At the DFT-r2SCAN level, Sb migration by the interstitial mechanism in WN (space group Pm-3m) shows a Bader charge of Sb (in the lowest state) of 1.31 e, a magnetic moment of Sb (in the lowest state) of 0 μB, a relaxation volume (in the lowest state) of 13.6 Å³ and a shortest Sb-N distance (in the lowest state) of 2.11 Å.
At the DFT-r2SCAN level, an extra Sb atom in amorphous La2O3 (charge 0, mean over cells' lowest sites) (remark: a learned potential made the glass) shows a Bader charge of Sb of -0.01 e and a net spin moment of 1 μB.
At the DFT-r2SCAN level, Sb migration by the interstitial mechanism in W2C (space group P-31m) shows a Bader charge of Sb (at the transition state) of -0.11 e, a magnetic moment of Sb (at the transition state) of 0 μB, a relaxation volume (at the transition state) of 25.1 Å³, a shortest Sb-W distance (at the transition state) of 2.49 Å and a shortest Sb-C distance (at the transition state) of 2.58 Å.
According to DFT-r2SCAN, a Sb-on-Ga antisite defect in zinc blende GaSb (space group F-43m) (charge +2, atom: Sb with 4 Sb at 2.85 Å, part of the defect) has a Bader charge of Sb (ground state) of 0.03 e and a change in the Bader charge of Sb (from the perfect crystal) of 0.34 e.
According to DFT-r2SCAN, Sb migration by the vacancy mechanism in Ta2N (space group P-31m) (on Ta's site, paired with a vacancy of Ta) has a Bader charge of Sb (at the transition state) of -0.02 e, a magnetic moment of Sb (at the transition state) of 0 μB, a relaxation volume (at the transition state) of 4.4 Å³, a shortest Sb-N distance (at the transition state) of 2.25 Å and a shortest Sb-Ta distance (at the transition state) of 2.82 Å.
According to DFT-r2SCAN, vacancy-mediated migration of Sb in cubic CHf (space group Fm-3m) (substituting for Hf, as a complex with a vacant Hf site) has a Bader charge of Sb (in the lowest state) of 0.77 e, a magnetic moment of Sb (in the lowest state) of 0 μB, a relaxation volume (in the lowest state) of -1.3 Å³ and a shortest Sb-C distance (in the lowest state) of 2.31 Å.
At the DFT-r2SCAN level, Sb substituting for Ta in amorphous Ta75Si25 (site-averaged) (remark: a learned potential made the glass) shows a Bader charge of Sb of -0.73 e, a Bader volume of Sb of 21.4 Å³, a magnetic moment of Sb of 0 μB and a distance from Sb to its nearest atom of 2.62 Å.